Formula	System	Theory	Remark	ICOHP before modification, averaged over the intact back bonds to the Ni and Si neighbors of surface Si that goes on to bind 1 added I [eV]	Average ICOHP of intact back bonds to Ni and Si after modification, for surface Si bonded to 1 added I [eV]
I/NiSi(010) (coverage 0.9 atoms nm⁻², clean starting surface, Pnma cell with b shortest)	1.13 nm² surface cell	r2SCAN+rVV10	from a provisional projection; the starting surface has a lower form	-2.53	-2.33